Computed values

At the HSE06 on r2SCAN geometries level, an O atom (neighbours Ga at 1.94 Å (which has 3 O), Zn at 2.10 Å (4 O), In at 2.22 Å (4 O), In at 2.35 Å (5 O); H at 1.90 Å; 1.9 Å from the defect) at an O vacancy holding two H (charge +1; as two H on metals; the missing O was bonded to 2 In and 1 Ga; nearest metals Ga at 1.7 Å, In at 2.0 Å, In at 2.4 Å, Ga at 3.3 Å and Zn at 3.9 Å) in low-density amorphous structure of InGaZnO4 at 4.75 grams per cubic centimetre (remark: a learned potential made the glass; the structure isn't a minimum in HSE06; this form is never the stable one in HSE06) shows a spin-up minus spin-down s-electron count in the atomic PAW sphere of 0.011 electrons and a p contribution to the atom's net spin in its projector augmented-wave (PAW) sphere of 0.171 electrons.